With LDA, we obtain for an InScO<sub>3</sub>(1 0 0) slab (#12) (5.7 Å thick) (remark: doubtful: it includes the strain energy of another functional's geometry) a surface energy of 1.21 J/m2.